Cs2KCrBr6 (space group Fm-3m), neutral Br vacancy, 30-atom cell, from the pure elements by GGA-PBEsol → formation enthalpy 2.05 eV
GaAl5Sb6 (space group Pmm2), Zn substituting for Al (site 2 of 3), 1 in 10 by HSE → theoretical widest band gap in the vicinity of the Fermi level 1.355 eV, theoretical HOMO-LUMO energy gap ΔEHL 0.000 eV
Zr2Ir2NiCuAl2 (space group P-4m2) by HSEsol → density of electronic states g(E) within roughly 0.4 eV on either side of the Fermi level 0.501 states/eV per atom
TiTa2WN4 (space group P3m1), (11-20) facet, thickness t = 7.2 Å by r2SCAN+D3(BJ)+SOC → density of electronic states g(E) within roughly 0.2 eV on either side of the Fermi level 0.537 states/eV per atom